First-principles data

[rev-vdW-DF2] Zn4Pd6SnPb (space group No. 12), constrained to the Mg4Pd6SnPb lattice: density of states within about 0.4 eV of the Fermi level = 0.417 states/eV per atom
[PET-MAD-S 1.6 (machine-learned potential)] CaMoS4 (space group No. 88): bulk modulus = 42 GPa
[M06-SX] HfIr5Al4 (space group No. 123): calculated band gap = 0.00 eV
[DFT (PBEsol)] InGa5P2As4 (space group Pm): volume = 22.6 Å³/atom
[r2SCAN meta-GGA] Mg2Cd3S5 (space group I-4m2), on the lattice of Mg2Cd3Se5: elastic constant C33 = 48.32 GPa, elastic constant C44 = 27.04 GPa, Poisson's ratio (Hill average) = 0.237, longitudinal speed of sound in a polycrystal = 4.248 km/s, transverse speed of sound in a polycrystal = 2.493 km/s, elastic Debye temperature = 271.6 K
[DFT (PBEsol)] HfMnAu6 (space group C2/m): lowest optical phonon at the zone centre (negative if imaginary) = 53.53 cm⁻¹
[HSE06 hybrid DFT] Cu2ZnSiSSe3 (space group No. 8): onset of strong absorption (10 per μm) = 2.884 eV, reflectance at 589 nm = 24.17 %, refractive index at 589 nm = 2.924, extinction coefficient at 589 nm = 0.163, refractive index at 193 nm = 2.506, extinction coefficient at 193 nm = 1.618
[MACE-MPA-0 (machine-learned potential)] NaLiSn2Cl6 (space group No. 146): volume = 28.8 Å³/atom
[r2SCAN+D3(BJ)] TiP2O6F2 (space group No. 147), external pressure of 1 GPa: volume = 12.4 Å³/atom
[r2SCAN meta-GGA] Sr3Mg2Ag2Bi4 (space group No. 164): elastic constant C44 = 23.35 GPa, Poisson's ratio (Hill average) = 0.240, longitudinal speed of sound in a polycrystal = 3.324 km/s, transverse speed of sound in a polycrystal = 1.943 km/s, elastic Debye temperature = 203.8 K
[MGGAC] ScNbO4 (space group No. 115): hole mass (harmonic mean over directions) = 1.317 m_e
[MACE-MPA-0 (machine-learned potential)] Cd2Zn5Te7 (space group No. 160): volume = 31.8 Å³/atom
[HSE06+D3(BJ)] VTaCSe2 (space group P3m1): density of states within about 0.2 eV of the Fermi level = 0.156 states/eV per atom, shear modulus (Hill average) = 78.69 GPa, Young's modulus (Hill average) = 186.4 GPa, elastic constant C11 = 313.2 GPa, elastic constant C12 = 54.38 GPa, elastic constant C13 = 28.54 GPa
[revTPSS] B7P3As2Sb2 (space group No. 160) (remark: doubtful: it includes the strain energy of another functional's geometry): energy of formation = 0.06 eV/atom
[r2SCAN+SOC] Pd3S (space group No. 63), uniaxial [100] strain of +3%, laterally clamped: density of states within about 0.2 eV of the Fermi level = 0.382 states/eV per atom
[SCAN] CuBSi4N4 (space group No. 215): calculated band gap = 0.26 eV